Calculated properties

Mg7ReP4N12 in P1, middle pair; HSE06 hybrid DFT; calculated largest spacing between adjacent energy levels near the Fermi level 2.052 eV; calculated gap between the highest occupied and lowest unoccupied levels 2.052 eV